Simulation summary

We ran r²SCAN on Nb2CaSe4 (Pbcm) and found that its net moment is 0.0 μB per atom.
We ran r²SCAN+rVV10 on VAlHg4Rb8Si2Te16 (P-42m) and found that its net moment is 0.0 μB per atom.